First-principles data

MnCoAl2 (space group P4/mmm, tetragonal) / PBEsol+SOC / computed VBM–CBM gap 0.00 eV
CsBrF2 (space group R-3m, rhombohedral) / HLE17 / computed VBM–CBM gap 3.77 eV
HfZrO2Se2 (space group Pmm2, orthorhombic), at p = 4 GPa / rSCAN / computed VBM–CBM gap 1.08 eV
Zn2LaSi2 (space group P4/mmm, tetragonal), keeping the Mg2LaSi2 lattice / HSE12s / computed VBM–CBM gap 0.00 eV
Zr2TiSn2Se10 (space group P3m1, trigonal) / DFT-LDA (remark: doubtful: the gap is so narrow that the bands may be crossed or inverted) / computed VBM–CBM gap 0.10 eV
Fe2Co2Cu5Au3 (space group Cm, monoclinic), under biaxial strain of -1.5% in the (001) plane / HSE06 hybrid DFT / computed VBM–CBM gap 0.00 eV
BaAg2SnSe3Te (space group P1, triclinic), under biaxial strain of -3% in the (001) plane / ωB97X / computed VBM–CBM gap 5.01 eV
Nb2MnFeIr2Al2 (space group P-4m2, tetragonal) / HSE06 hybrid DFT (remark: doubtful: the cell isn't fully relaxed) / computed VBM–CBM gap 0.00 eV
BeHg3S4 (space group P-43m, cubic), at p = 1 GPa / rMGGAC / computed VBM–CBM gap 1.38 eV
CsTaH6 (space group R-3, rhombohedral) / optB88-vdW / computed VBM–CBM gap 1.32 eV
Heusler MnCo2Si (space group Fm-3m, cubic), under biaxial strain of +1.2% in the (001) plane / DFT-LDA / computed VBM–CBM gap 0.00 eV [experiment: unstrained MnCo2Si (full-Heusler, Fm-3m): band gap = 0 eV (metallic, no gap)]
InAl5PAs5 (space group Pmm2, orthorhombic) / r2SCAN+rVV10 / computed VBM–CBM gap 1.59 eV